1. MgCu₂Sn₂ (space group C2/m): GGA-PBEsol mean bond length between the Mg site and its 16 nearest neighbours 3.340 Å